DFT-PBE run on WC-type NbN [P-6m2] finished: DOS near E_F (about ±0.2 eV) = 0.114 states/eV per atom, total energy with respect to the I41md structure = -29.10 meV atom⁻¹